| compound | system | method | energy of substitution [eV] |
|---|---|---|---|
| cubic niobium-tin | In atom occupying a Nb lattice site, sublattice concentration 1/24 | PET-MAD-S 1.6 (machine-learned potential) | 0.83 |